Simulation summary

Crystal; Case; Functional; Remark; Size of the vacuum-level shift from one face to the other [eV]
a free-standing (010) film of 6 cation layers cut from monoclinic (P21/c) ZrO2; with 2 H2O taken up on each face per 27 Å² cell; r2SCAN on r2SCAN+rVV10 geometries; "not checked against measurements; sensitive to the arrangement of H"; 0.00
unsupported 4-cation-layer slab model of the rutile (P42/mnm) GeO2 (110) surface; 2×1 cell, with 2 HF taken up on each face per 36 Å² cell; LDA on r2SCAN+rVV10 geometries; "not checked against measurements; sensitive to the arrangement of H"; 0.00
a free-standing (100) film of 6 cation layers cut from body-centred tetragonal (P42/mnm) AlN; indexed on a 5.3 × 5.3 × 3.1 Å cell, 2×1 cell, with 2 HF taken up on each face per 33 Å² cell; r2SCAN on r2SCAN+rVV10 geometries; "not checked against measurements; sensitive to the arrangement of H"; 0.00
unsupported 5-cation-layer Hf0.5Zr0.5O2 (111) slab cleaved from the monoclinic P21/c phase; Hf and Zr in alternate planes, with 3 HCl taken up on each face per 49 Å² cell; r2SCAN on r2SCAN+rVV10 geometries; "not checked against measurements; sensitive to the arrangement of H"; 0.01